Computed values

the reaction Mo(acac)3* → Mo(CH3C(O)CC(CH3)O)(acac)2* + H* on Mo(110) precovered with 4.6 CH3 per nm², 1.75 nm² cell, acac: acetylacetonate by rev-vdW-DF2 -> stretched C-H bond length in the TS geometry (bond breaking) 1.45 Å, rigid-slab imaginary frequency at the first-order saddle point, given as a positive number 890 cm^-1, Bader charge on the adsorbate in the transition state (net) -2.78 e, ΔZPE‡ (forward) -0.13 eV
*CH3CHCH → *CH3CCH + *H over Ir(100) by rev-vdW-DF2 -> stretched C-H bond length in the TS geometry (bond breaking) 1.41 Å, rigid-slab imaginary frequency at the first-order saddle point, given as a positive number 618 cm^-1, Bader charge on the adsorbate in the transition state (net) -0.26 e, ΔZPE‡ (forward) -0.10 eV
reaction Ru(CH2CHCH2)2(cod)* → Ru(CH2CHCH2)(CH2CCH2)(cod)* + H* on Ru(0001) precovered with 7.5 NH per nm², 1.59 nm² cell, cod: 1,5-cyclooctadiene by rev-vdW-DF2 (remark: the layer has a lower arrangement that the search missed) -> stretched C-H bond length in the TS geometry (bond breaking) 1.63 Å, rigid-slab imaginary frequency at the first-order saddle point, given as a positive number 809 cm^-1, Bader charge on the adsorbate in the transition state (net) -0.45 e, ΔZPE‡ (forward) -0.24 eV
reaction Cu(hfac)(cod)* → Cu(cyclo[CH2CH2CHCHCH2CHCHCH])(hfac)* + H* on Al-terminated θ-CuAl2(001) precovered with 3.8 CH3 per nm², 1.83 nm² cell, cod: 1,5-cyclooctadiene, hfac: hexafluoroacetylacetonate by rev-vdW-DF2 (remark: the surface itself rearranges; the search may have missed a lower arrangement of the layer) -> stretched C-H bond length in the TS geometry (bond breaking) 1.83 Å, rigid-slab imaginary frequency at the first-order saddle point, given as a positive number 527 cm^-1, Bader charge on the adsorbate in the transition state (net) -3.15 e, ΔZPE‡ (forward) -0.22 eV